Task: estimate the ωB97X-D3(BJ) result for gaseous SeEtF⁺ (doublet, cation of: ethylfluoroselenium).
Answer: Hirshfeld charge on the Se atom 0.74 e, Hirshfeld charge on the ethyl ligand 0.29 e, Hirshfeld charge on the F atom -0.03 e, Hirshfeld spin population on the Se atom 0.81, Hirshfeld spin population on the ethyl ligand 0.09 and Hirshfeld spin population on the F atom 0.10

Task: estimate the ωB97X-D3(BJ) result for gaseous SeCl(SH) (name: chloro(sulfanyl)selenium).
Answer: Hirshfeld charge on the Se atom 0.10 e, Hirshfeld charge on the Cl atom -0.12 e and Hirshfeld charge on the sulfanyl ligand 0.02 e

Task: estimate the ωB97X-D3(BJ) result for gaseous SeO2Cl⁺ (singlet, rearranged, cation of: chlorodioxoselenium).
Answer: Hirshfeld charge on the Se atom 0.93 e, least positive Hirshfeld charge on one O atom -0.10 e, most positive Hirshfeld charge on one O atom -0.07 e and Hirshfeld charge on the Cl atom 0.24 e

Task: estimate the ωB97X-D3(BJ) result for gaseous SeH⁺ (triplet, cation of: selenium monohydride).
Answer: Hirshfeld charge on the Se atom 0.85 e, Hirshfeld charge on the H atom 0.15 e, Hirshfeld spin population on the Se atom 1.96 and Hirshfeld spin population on the H atom 0.04

Q: What does ωB97X-D3(BJ) give for gaseous SeCl3 (name: selenium trichloride)?
A: The Hirshfeld charge on the Se atom is 0.37 e, the least positive Hirshfeld charge on one Cl atom is -0.17 e, the most positive Hirshfeld charge on one Cl atom is -0.02 e, the Hirshfeld spin population on the Se atom is 0.48, the lowest Hirshfeld spin population on one Cl atom is 0.05 and the highest Hirshfeld spin population on one Cl atom is 0.23.

Q: What does ωB97X-D3(BJ) give for gaseous Se(SiMe3)2 (name: bis(trimethylsilyl)selenium)?
A: The Hirshfeld charge on the Se atom is -0.21 e and the Hirshfeld charge on each trimethylsilyl ligand is 0.10 e.

Task: estimate the ωB97X-D3(BJ) result for gaseous Se(OH)(OEt)⁺ (doublet, cation of: ethoxo(hydroxo)selenium).
Answer: Hirshfeld charge on the Se atom 0.72 e, Hirshfeld charge on the hydroxo ligand 0.08 e, Hirshfeld charge on the ethoxo ligand 0.20 e, Hirshfeld spin population on the Se atom 0.65, Hirshfeld spin population on the hydroxo ligand 0.13 and Hirshfeld spin population on the ethoxo ligand 0.21

Task: estimate the ωB97X-D3(BJ) result for gaseous Se(NH2)(OiPr)⁺ (doublet, cation of: amido(isopropoxo)selenium) (remark: the ion is at best metastable).
Answer: Hirshfeld charge on the Se atom 0.60 e, Hirshfeld charge on the amido ligand 0.22 e, Hirshfeld charge on the isopropoxo ligand 0.18 e, Hirshfeld spin population on the Se atom 0.59, Hirshfeld spin population on the amido ligand 0.26 and Hirshfeld spin population on the isopropoxo ligand 0.15

Task: estimate the ωB97X-D3(BJ) result for gaseous SeMe⁺ (triplet, cation of: methylselenium).
Answer: Hirshfeld charge on the Se atom 0.72 e, Hirshfeld charge on the methyl ligand 0.28 e, Hirshfeld spin population on the Se atom 1.81 and Hirshfeld spin population on the methyl ligand 0.19

Task: estimate the ωB97X-D3(BJ) result for gaseous SeCl(NH2)⁺ (doublet, cation of: amidochloroselenium).
Answer: Hirshfeld charge on the Se atom 0.60 e, Hirshfeld charge on the Cl atom 0.13 e, Hirshfeld charge on the amido ligand 0.28 e, Hirshfeld spin population on the Se atom 0.57, Hirshfeld spin population on the Cl atom 0.09 and Hirshfeld spin population on the amido ligand 0.34

Task: estimate the ωB97X-D3(BJ) result for gaseous SeOBr2⁺ (doublet, cation of: dibromooxoselenium).
Answer: Hirshfeld charge on the Se atom 0.61 e, Hirshfeld charge on the O atom -0.07 e, Hirshfeld charge on each Br atom 0.23 e, Hirshfeld spin population on the Se atom 0.13, Hirshfeld spin population on the O atom 0.63 and Hirshfeld spin population on each Br atom 0.12

Task: estimate the ωB97X-D3(BJ) result for gaseous Se(OH)⁺ (triplet, cation of: hydroxoselenium).
Answer: Hirshfeld charge on the Se atom 0.82 e, Hirshfeld charge on the hydroxo ligand 0.18 e, Hirshfeld spin population on the Se atom 1.67 and Hirshfeld spin population on the hydroxo ligand 0.33

Task: estimate the ωB97X-D3(BJ) result for gaseous Se(SiMe3)2⁺ (doublet, cation of: bis(trimethylsilyl)selenium).
Answer: Hirshfeld charge on the Se atom 0.21 e, Hirshfeld charge on each trimethylsilyl ligand 0.39 e, Hirshfeld spin population on the Se atom 0.86 and Hirshfeld spin population on each trimethylsilyl ligand 0.07

Task: estimate the ωB97X-D3(BJ) result for gaseous SeO2F (name: fluorodioxoselenium).
Answer: Hirshfeld charge on the Se atom 0.68 e, Hirshfeld charge on each O atom -0.27 e, Hirshfeld charge on the F atom -0.14 e, Hirshfeld spin population on the Se atom 0.28, Hirshfeld spin population on each O atom 0.33 and Hirshfeld spin population on the F atom 0.07

Q: What does ωB97X-D3(BJ) give for gaseous SeBr3 (name: selenium tribromide)?
A: The Hirshfeld charge on the Se atom is 0.27 e, the least positive Hirshfeld charge on one Br atom is -0.14 e, the most positive Hirshfeld charge on one Br atom is 0.00 e, the Hirshfeld spin population on the Se atom is 0.39, the lowest Hirshfeld spin population on one Br atom is 0.04 and the highest Hirshfeld spin population on one Br atom is 0.29.

Q: What does ωB97X-D3(BJ) give for gaseous Se(NH2)(NEtMe) (name: amido(ethylmethylamido)selenium)?
A: The Hirshfeld charge on the Se atom is 0.13 e, the Hirshfeld charge on the amido ligand is -0.06 e and the Hirshfeld charge on the ethylmethylamido ligand is -0.07 e.

Task: estimate the ωB97X-D3(BJ) result for gaseous SeHMe (name: hydrido(methyl)selenium).
Answer: Hirshfeld charge on the Se atom -0.05 e, Hirshfeld charge on the lone H on the central Se 0.04 e and Hirshfeld charge on the methyl ligand 0.01 e

Task: estimate the ωB97X-D3(BJ) result for gaseous SeO2(OH)2⁺ (doublet, cation of: dihydroxodioxoselenium).
Answer: Hirshfeld charge on the Se atom 0.88 e, least positive Hirshfeld charge on one lone O on the central Se -0.19 e, most positive Hirshfeld charge on one lone O on the central Se 0.03 e, Hirshfeld charge on each hydroxo ligand 0.15 e, Hirshfeld spin population on the Se atom 0.03 and lowest Hirshfeld spin population on one lone O on the central Se 0.10

Task: estimate the ωB97X-D3(BJ) result for gaseous SeH(NEtMe)⁺ (doublet, cation of: (ethylmethylamido)hydridoselenium) (remark: the ion is at best metastable).
Answer: Hirshfeld charge on the Se atom 0.39 e, Hirshfeld charge on the lone H on the central Se 0.10 e, Hirshfeld charge on the ethylmethylamido ligand 0.51 e, Hirshfeld spin population on the Se atom 0.38, Hirshfeld spin population on the lone H on the central Se 0.01 and Hirshfeld spin population on the ethylmethylamido ligand 0.61

Q: What does ωB97X-D3(BJ) give for gaseous Se(SiMe3)Cl⁻ (doublet, anion of: chloro(trimethylsilyl)selenium)?
A: The Hirshfeld charge on the Se atom is -0.29 e, the Hirshfeld charge on the trimethylsilyl ligand is -0.20 e, the Hirshfeld charge on the Cl atom is -0.51 e, the Hirshfeld spin population on the Se atom is 0.65, the Hirshfeld spin population on the trimethylsilyl ligand is 0.06 and the Hirshfeld spin population on the Cl atom is 0.29.

Task: estimate the ωB97X-D3(BJ) result for gaseous SeCl(NHMe)⁺ (doublet, cation of: chloro(methylamido)selenium).
Answer: Hirshfeld charge on the Se atom 0.54 e, Hirshfeld charge on the Cl atom 0.12 e, Hirshfeld charge on the methylamido ligand 0.35 e, Hirshfeld spin population on the Se atom 0.48, Hirshfeld spin population on the Cl atom 0.08 and Hirshfeld spin population on the methylamido ligand 0.44

Task: estimate the ωB97X-D3(BJ) result for gaseous SeOBr⁻ (triplet, anion of: bromooxoselenium) (remark: a ground state's spin is unsure).
Answer: Hirshfeld charge on the Se atom 0.13 e, Hirshfeld charge on the O atom -0.36 e, Hirshfeld charge on the Br atom -0.77 e, Hirshfeld spin population on the Se atom 1.28, Hirshfeld spin population on the O atom 0.67 and Hirshfeld spin population on the Br atom 0.05

Q: What does ωB97X-D3(BJ) give for gaseous SeCl(SH)⁻ (doublet, anion of: chloro(sulfanyl)selenium)?
A: The Hirshfeld charge on the Se atom is -0.18 e, the Hirshfeld charge on the Cl atom is -0.60 e, the Hirshfeld charge on the sulfanyl ligand is -0.21 e, the Hirshfeld spin population on the Se atom is 0.65, the Hirshfeld spin population on the Cl atom is 0.18 and the Hirshfeld spin population on the sulfanyl ligand is 0.17.

Task: estimate the ωB97X-D3(BJ) result for gaseous SeF3⁻ (singlet, anion of: selenium trifluoride).
Answer: Hirshfeld charge on the Se atom 0.04 e, least positive Hirshfeld charge on one F atom -0.40 e and most positive Hirshfeld charge on one F atom -0.24 e